| compound | case | theory | remark | result |
|---|---|---|---|---|
| H-transfer step from adsorbed BHBr to the W(110) surface, BHBr* → BBr* + H* | - | rev-vdW-DF2 | this method missed its lab check | forward barrier Ea,fwd, referenced to the adsorbed reactant 0.30 eV |
| benzene adsorbed on hydroxylated monoclinic ZrO2(-111), with 4.5 bridging OH per nm² | coverage 0.75 per nm², intact | r2SCAN+rVV10 | - | E_def,surf 0.05 eV; adsorbate distortion energy 0.01 eV; ΔE_int of the deformed adsorbate and slab -0.84 eV; non-local van der Waals contribution to the adsorption energy -0.41 eV |
| the gas-phase ion-pair formation e⁻ + Fe(CO)2(NO) → Fe(CO)2⁺ + NO⁻ + e⁻ | - | ωB97M-V//ωB97X-D3(BJ) | not checked against measurements; spin-contaminated | thermochemical threshold at 0 K 8.11 eV |
| amorphous mixed oxide of indium, gallium and zinc in the atomic proportions 1:3:2 | Ga atom (with a share of the trapped electrons; neighbours O at 1.98, 1.99 and 2.02 Å; nearest metal Zn at 2.50 Å; 1.62 Å from the defect) at an O vacancy holding one H (charge -1; as H on metal; the missing O was bonded to 1 In, 1 Ga and 2 Zn; nearest metals Zn at 1.4 Å, Ga at 1.6 Å, Zn at 2.3 Å, In at 2.4 Å and Ga at 3.4 Å) | LAK on r2SCAN geometries | such values missed their lab check; a learned potential made the glass; it may ionize in a larger cell; metals trap two of the electrons, and in HSE06 such forms are almost never as stable as charge +1 | ⁷¹Ga NMR quadrupolar coupling parameter C_Q -29.1 MHz; asymmetry parameter of the nuclear quadrupole interaction 0.61 |
| Zn at the Σ11 [1-10] symmetric tilt grain boundary with (113) boundary plane in fcc Ir | substituting for Ir, 1.17 solute atoms per nm² | PBEsol + Landauer transport | the same calculation in r2SCAN missed its lab check on pure metals' clean boundaries; may not be converged | solute contribution to the specific grain boundary resistance 0.073 fΩ m²; specific resistance 0.351 fΩ m²; electron reflection coefficient R (mean) 41.9 %; conductance per area from the Landauer formula 1.192 ×10¹⁵ S/m² |
| reaction of adsorbed Al(N(CH3)2)2 with adsorbed RhF6 to give adsorbed Al(N(CH3)2)2F and RhF5 on the Al/Rh-terminated (110) surface of RhAl | - | RPBE//rev-vdW-DF2 | this method puts whole depositions too far uphill | ΔE_rxn (species adsorbed separately) -4.00 eV |
| Si3Ge (P-4m2) with Te on 2.08% of the Si sites (7.5×10²⁰ cm⁻³) | ordered alloy, periodic array of neutral dopants, site beside 2 Si and 2 Ge, at the undoped r2SCAN lattice, site symmetry mm2, no spin-orbit coupling | HSE06 on r2SCAN geometries | this method missed its lab check; another form is close in energy, and other methods may prefer it | conductivity effective mass along c (pristine host, rigid-band model, same electron density) 0.470 m0; optical mass tensor component normal to c for undoped host bands rigidly filled to the same electron density 0.435 m0 |
| a-InGaZnO4 (cooling rate 3 K/ps) | In atom (bonded to 5 O; 3.21 Å from the defect) at interstitial H (charge +1; as a hydroxyl; nearest metals Zn at 2.6 Å, Ga at 2.6 Å, Zn at 2.7 Å, In at 2.8 Å and In at 3.2 Å) | HSE06 on r2SCAN geometries | such values missed their lab check, which had only other elements; a learned potential made the glass; includes a lasting rearrangement of the glass | C_Q (e²qQ/h) of ¹¹⁵In 198 MHz |